First-principles data

Within r²SCAN+rVV10, the neutral point defect V_{Se} in WMoSe2Te2 (P-6m2) (24-atom cell, chemical potentials of the pure elements) (remark: doubtful: it includes the strain energy of another functional's geometry) is found to have an E_f of 4.08 eV.